DFT results

With DFT-PBE, we obtain for ordered GaAs0.8Sb0.2 (space group R3m, no. 160) a GH of 30.75 GPa, a Young's modulus (Voigt–Reuss–Hill average) of 78.03 GPa, an elastic tensor component C11 of 98.54 GPa, an elastic tensor component C12 of 43.70 GPa, an elastic tensor component C13 of 25.46 GPa and an elastic tensor component C33 of 120.1 GPa.

Calculations on ordered AlP0.2As0.6Sb0.2 (space group Imm2, no. 44) with DFT-PBE yield a theoretical band gap of 1.10 eV.

Calculations on the (001) surface plane of rock-salt MnO (13.3 Å thick film) with DFT (LDA) (remark: not the ground state) yield a density of electronic states g(E) within roughly 0.2 eV on either side of the Fermi level of 0.331 states/eV per atom, a spin polarisation in the vicinity of the Fermi level of 43.02 % and a maximum local spin moment of 4.776 Bohr magnetons.

With PET-OMAD-S (machine-learned potential), we obtain for the (11-20) surface plane of HfMoN2 (space group P-6m2, no. 187) (7.2 Å thick film) a specific surface energy of 1.31 J/m2.